Computed values

* Ca4Au2Ge (space group R-3m, #166): MACE-MPA-0 (machine-learned potential) volume per atom 27.3 Å^3/atom
* ZrTi5Pt4Ni2 (space group Pm, #6): PBEsol volume per atom 15.4 Å^3/atom